DFT results

Task: estimate the r2SCAN+U result for FeCuP2O7 [P1, No. 1].
Answer: O 2p orbital occupancy per atom 4.9 and band center ε_2p − E_VBM of occupied O states -5.00 eV

Task: estimate the r²SCAN result for the Sr-La-In compound SrLaIn2 [P4/mmm, No. 123].
Answer: imaginary part of the interband dielectric function at 0.5 eV 38, imaginary part of the interband dielectric function at 0.75 eV 16, imaginary part of the interband dielectric function at 1 eV 19, imaginary part of the interband dielectric function at 1.25 eV 25, imaginary part of the interband dielectric function at 1.5 eV 25 and imaginary part of the interband dielectric function at 2 eV 23

Q: What does r²SCAN give for Ru3RhAl4 [P4/mmm]?
A: The formation enthalpy is -0.8 eV/atom.

Task: estimate the r²SCAN result for the Y-Nb-Ga compound YNb2Ga4 [I4/mmm, No. 139].
Answer: ωp 3.57 eV, root-mean-square Fermi velocity 4.87 ×10⁵ m/s, figure of merit ρ0λ 19.7 ×10⁻¹⁶ Ω m², smallest intraband plasma frequency 3.31 eV, largest principal value of ωp 4.05 eV and resistivity–mean free path product along the best axis 16.9 ×10⁻¹⁶ Ω m²